Q: What does r²SCAN+rVV10 give for the reaction As-Se + HCl → As-Cl + H-Se of one molecule with one As-Se bond in amorphous As2Se3 (at one 2.43 Å bond picked for a low transition state and for a low product, with the attacked As bonded to 3 Se, and the leaving Se to 2 As at an angle of 88° to the bond, in the product) (remark: a learned potential made the glass)?
A: The distance between the attacked As and the leaving Se is 4.31 Å, the distance between the attacked As and the Cl of the molecule is 2.32 Å, the d(Cl_molecule–H_transferred) is 2.34 Å and the d(Se_leaving–H_transferred) is 1.48 Å.